DFT results

## CsTlI2 [P-3m1]
DFT (PBEsol) results
theoretical energy gap: 2.74 eV

## CoAl [R-3m], (10-11) surface, 4.7 Å thin film
DFT (PBE) results
remark: doubtful
degree of spin polarisation around E_F: -22.40 %

## MgZrN2 [R-3m], (11-20) surface, 9.7 Å thin film
hybrid DFT (HSE06) results
theoretical E_g^dir: 2.452 eV

## Cu2S, (001) film, about 8 Å thick, with Ag for the outermost Cu
hybrid DFT (HSE06) results
theoretical energy gap: 1.58 eV

## TiSTe [P3m1], sheet, number of layers: 2
PBE+D3(BJ) results
cleavage energy E_cl: 0.57 J/m2

## FeAl [Pm-3m], (110) surface, 4.0 Å thin film
DFT (PBEsol) results
work function: 4.48 eV

## HfSSe [P-3m1], sheet, number of layers: 4
PBE+D3(BJ) results
electron affinity: 5.10 eV

## SnSi2Ge3 [Imm2], (010) surface, H-capped slab of thickness 12.1 Å
DFT (PBEsol) results
γ (relative to bulk and molecular H2): 0.273 J/m2